Calculated properties

According to PET-OMat-S (machine-learned potential), Rb2GeClBr3 (space group Immm) has a ΔE_f of -1.46 eV/atom.

At the DFT-r2SCAN level, the (100) surface of Pd5Zn2Al (space group I4/mmm) (4.0 Å film) shows a workfunction of 4.58 eV.

According to DFT-r2SCAN, Zn incorporated on the Al sublattice (next to 3 P and 1 Sb) in AlGa3P3Sb (space group P3m1) (substituted fraction x = 1/6) (remark: doubtful) has a total magnetic moment per cell of 0.250 μB and a largest local magnetic moment (spin contribution) of 0.034 μB.

At the DFT-HSE06 level, a (11-20) film of KTl (about 11 Å thick, with In for the outermost Tl) (remark: doubtful: this k-mesh is coarse for a metal) shows a workfunction of 2.56 eV.